Calculated properties

WTi₅ (P-62m) by r²SCAN => width of hyperbolic range 0.00 eV, mean interband ε2 from 800 to 2500 nm 43
Zn₂Au₄La (I4/mmm) by r²SCAN => width of hyperbolic range 0.00 eV, mean interband ε2 from 800 to 2500 nm 31
Ga₅Mg₆Ge (Cmmm) by r²SCAN => width of hyperbolic range 0.00 eV, mean interband ε2 from 800 to 2500 nm 30
Hf2WNi (P4/mmm) by r²SCAN => width of hyperbolic range 0.00 eV, mean interband ε2 from 800 to 2500 nm 39
Pd₂ScSi₂ (I4/mmm) by r²SCAN => width of hyperbolic range 0.00 eV, mean interband ε2 from 800 to 2500 nm 26
Rh₆TiMg₅ (Cmmm) by r²SCAN => width of hyperbolic range 0.00 eV, mean interband ε2 from 800 to 2500 nm 26
η-Hf3N2 (R-3m) by r²SCAN => width of hyperbolic range 0.00 eV, mean interband ε2 from 800 to 2500 nm 28
WGa12Al6 (R-3) by r²SCAN => width of hyperbolic range 0.00 eV, mean interband ε2 from 800 to 2500 nm 73
Ag₈PdCa₃ (R3m) by r²SCAN => width of hyperbolic range 0.00 eV, mean interband ε2 from 800 to 2500 nm 37
Zn₃Cu₂Ca₄ (C2/m) by r²SCAN => width of hyperbolic range 0.00 eV, mean interband ε2 from 800 to 2500 nm 44
Zr₅SrN₇ (Cmcm) by r²SCAN => width of hyperbolic range 0.57 eV, mean interband ε2 from 800 to 2500 nm 8.4
Ti₆MgS₁₂ (C2/m) by r²SCAN => width of hyperbolic range 0.35 eV, mean interband ε2 from 800 to 2500 nm 4.2
Ta4ZnAlC2 (P-6m2) by r²SCAN => width of hyperbolic range 0.00 eV, mean interband ε2 from 800 to 2500 nm 31
AuAgYLa (Amm2) by r²SCAN => width of hyperbolic range 0.00 eV, mean interband ε2 from 800 to 2500 nm 42
SnCu₂P (Pmmn) by r²SCAN => width of hyperbolic range 0.00 eV, mean interband ε2 from 800 to 2500 nm 58
La2Pd3AuSi4 (P-4m2) by r²SCAN => width of hyperbolic range 0.00 eV, mean interband ε2 from 800 to 2500 nm 27
Pd₅Lu₃ (Cmcm) by r²SCAN => width of hyperbolic range 0.00 eV, mean interband ε2 from 800 to 2500 nm 34
Pt₃CaP (I4mm) by r²SCAN => width of hyperbolic range 0.00 eV, mean interband ε2 from 800 to 2500 nm 27
W₃VTa₂ (P4/mmm) by r²SCAN => width of hyperbolic range 0.00 eV, mean interband ε2 from 800 to 2500 nm 22
CoTi₆Se₂ (P-62m) by r²SCAN => width of hyperbolic range 0.00 eV, mean interband ε2 from 800 to 2500 nm 45
Co₃NbB₂ (P6/mmm) by r²SCAN => width of hyperbolic range 0.00 eV, mean interband ε2 from 800 to 2500 nm 40
Ga₂Rh₂La (I4/mmm) by r²SCAN => width of hyperbolic range 0.00 eV, mean interband ε2 from 800 to 2500 nm 27
InTlMg₂ (R-3m) by r²SCAN => width of hyperbolic range 0.00 eV, mean interband ε2 from 800 to 2500 nm 36
BaCu3In2 (Cmcm) by r²SCAN => width of hyperbolic range 0.00 eV, mean interband ε2 from 800 to 2500 nm 44
BaTi2Nb2O6 (P4/mmm) by r2SCAN+U => width of hyperbolic range 0.25 eV, mean interband ε2 from 800 to 2500 nm 10
Sn₃AgRh₄La₂ (P-4m2) by r²SCAN => width of hyperbolic range 0.00 eV, mean interband ε2 from 800 to 2500 nm 35
In₃Ca₄Ge (P4/mmm) by r²SCAN => width of hyperbolic range 0.00 eV, mean interband ε2 from 800 to 2500 nm 23
AgMgCa (P-62m) by r²SCAN => width of hyperbolic range 0.00 eV, mean interband ε2 from 800 to 2500 nm 33
AlZn₃Cu₄ (I4/mmm) by r²SCAN => width of hyperbolic range 0.00 eV, mean interband ε2 from 800 to 2500 nm 4.6
Sr3In2Al2 (Immm) by r²SCAN => width of hyperbolic range 0.00 eV, mean interband ε2 from 800 to 2500 nm 20
Ga₂NiNd (Cmmm) by r²SCAN => width of hyperbolic range 0.00 eV, mean interband ε2 from 800 to 2500 nm 26
Al₄Ir₂La₃ (C2/m) by r²SCAN => width of hyperbolic range 0.00 eV, mean interband ε2 from 800 to 2500 nm 37